Formula & Space group & Method & Formation energy [eV per atom] \\
\hline
V2Se3 & P1 & DFT (r2SCAN) & -0.93 \\
orthorhombic CaLaZn$_{3}$ & Cmcm & DFT (r2SCAN) & -0.32 \\
C13H8BrClFNO & No. 2 & r2SCAN+rVV10 & -0.14 \\
monoclinic MgAu$_{6}$Ge$_{2}$ & C2/m & DFT (r2SCAN) & -0.06 \\
tetragonal Sr$_{3}$LaMg$_{4}$ & P4/mmm & DFT (r2SCAN) & -0.06 \\
Sr2Pd6AuSb & C2/m & DFT (r2SCAN) & -0.55 \\
Ni2Pt6Ga & C2/m & DFT (r2SCAN) & -0.26 \\
CsRbBeI4 & P21/m & r2SCAN+rVV10 & -1.33 \\